Calculated properties

At the WC level, cubic perovskite potassium chromium trifluoride shows a net moment of 0.8 μB per atom. At the PBEsol level, the tungsten molybdenum nitride W6MoN7 (P-6m2) (+3% equibiaxial strain in (11-20)) shows a lattice constant a of 2.895 Å, a lattice constant c of 20.69 Å, a density of 14.70 g/cm³, a mean distance to the nearest neighbour of 2.164 Å, a shortest distance from N to its first shell of neighbours of 2.097 Å and a longest distance from N to its first shell of neighbours of 2.759 Å.